First-principles data

crystal  space group  functional  remark  electronic thermal conductivity by Wiedemann Franz at 300 K [W/(m K)]  bulk over shear modulus  longitudinal sound speed [km/s]  transverse sound speed [km/s]  mean sound speed [km/s]  Debye temperature [K]  minimum lattice thermal conductivity [W/(m K)]
HoPtSi  Pnma  r²SCAN  metallic, and in good metals electrons carry most of the heat  23  2.09  4.50  2.43  2.71  307  0.75